DFT results

Q: What does r²SCAN give for CaHf12PbGe4C6 (space group #174)?
A: The volume is 16.7 Å³/atom.

Task: estimate the r²SCAN result for InHf4S8 (space group #216).
Answer: volume 22.6 Å³/atom

Q: What does r2SCAN+U give for ZnMn12Al7Si11O44(AsO4) (space group #1)?
A: The volume is 9.9 Å³/atom.

Q: What does r²SCAN give for NH4Mg3AlSi3O10(OH)2 (space group #4)?
A: The volume is 9.8 Å³/atom.